DFT results

We ran LAK on r²SCAN geometries on an In atom (bonded to 5 O; 3.29 Å from the defect) at an O vacancy (charge +2; the missing O was bonded to 2 Ga and 3 Zn; nearest metals Zn at 2.1 Å, Ga at 2.2 Å, Zn at 2.4 Å, Zn at 2.4 Å and Ga at 2.8 Å) in amorphous InGaZnO₄ with a low mass density of 5.53 g cm⁻³ (remark: such values missed their lab check, which had only other elements; a learned potential made the glass; includes a lasting rearrangement of the glass) and found that its quadrupole coupling constant C_Q of ¹¹⁵In is 183 MHz.